DFT results

Compound, Symmetry, Case, Theory, Remark, Result
BiTaSe4, "I4_1/a, #88", -, HSE06, -, volume 27.4 Å³ per atom
La2CuAsS5, Ima2, on the lattice of La2CuSbS5, GW (G₀W₀@PBE), -, calculated band gap 2.30 eV
TaPtAl, "F-43m, #216", -2.4% uniaxial deformation along [110], LDA, -, "energy relative to the unstrained cell 7.463 meV/atom; uniaxial stress, positive in tension -5.448 GPa"
ordered Cd0.6Hg0.4Se, "R3m, #160", "+1% equibiaxial strain in (10-10), other strain components zero", PET-OMat-S (machine-learned potential), without LO-TO splitting, highest zone-center phonon frequency 173 cm⁻¹
ordered In0.4Al0.6As, "I-4m2, #119", -, HSE06, -, calculated band gap 1.60 eV
CsZn4BiAs2, "P4/mmm, #123", +2% uniaxial deformation along [001], HSE06, without LO-TO splitting, highest zone-center phonon frequency 217 cm⁻¹
ThOsH6, R-3m, -, HSE06, -, calculated smallest direct gap 3.689 eV
HfZr2S2Se4, "P3m1, #156", -, PET-OMAD-S+D3(BJ) (machine-learned potential), without LO-TO splitting, highest zone-center phonon frequency 330 cm⁻¹
In3GaAs3Sb, "R3m, #160", -, HSE06, -, calculated band gap 0.34 eV
InGaPAs, "P3m1, #156", -, r2SCAN, -, formation energy -0.40 eV per atom
ordered GaSe0.5S0.5, "C2/m, #12", -, HSE06+D3, -, calculated band gap 2.16 eV
ZrMgSi, "P-6m2, #187", -, PBEsol, -, elastic constant C13 83.32 GPa; elastic constant C33 90.28 GPa; elastic constant C44 64.17 GPa; Drude plasma energy (mean over directions) 4.333 eV; Drude plasma energy (in the basal plane) 2.863 eV; Drude plasma energy (along c) 6.320 eV